DFT results

* fivefold-coordinated site on ScF$_{3}$(100), reaction ScI* + 2 F* → Sc vacancy + ScF2I(g) at a top Sc atom (originally bonded to 5 F), in-plane supercell area: 1.62 nm2: RPBE//r2SCAN+rVV10 (remark: not checked against measurements; the vacancy's form may be peculiar to r2SCAN+rVV10) desorption energy of the etch product 4.48 eV
* (110) surface of CuI, reaction Cu(CO)* + I* → Cu vacancy + CuI(CO)(g) at a top Cu atom (originally bonded to 3 I), in-plane supercell area: 1.52 nm2: rev-vdW-DF2//r2SCAN+rVV10 (remark: not checked against measurements; includes a rearrangement of the surface; the vacancy's form may be peculiar to r2SCAN+rVV10) desorption energy of the etch product 2.13 eV
* (100) surface of β-ZrF$_{4}$, reaction Zr(OCH3)* + 3 F* → Zr vacancy + ZrF3(OCH3)(g) at a top Zr atom (originally bonded to 6 F), in-plane supercell area: 1.54 nm2: RPBE//r2SCAN+rVV10 (remark: not checked against measurements) desorption energy of the etch product 0.92 eV
* AlF$_{3}$ in the amorphous phase, reaction Al(hfac)2* + F* → Al vacancy + AlF(hfac)2(g) at a top Al atom (originally bonded to 5 F), in-plane supercell area: 1.39 nm2: HSE06-D3(BJ)//r2SCAN+rVV10 (remark: not checked against measurements; crowded by its periodic images; one site of one small amorphous model) desorption energy of the etch product 3.39 eV